DFT results

At the G₀W₀@r²SCAN level, orthorhombic AlLi$_{5}$Cs$_{6}$As$_{2}$Te$_{2}$Se$_{2}$ (space group #28) shows a calculated fundamental band gap from G₀W₀ of 2.55 eV.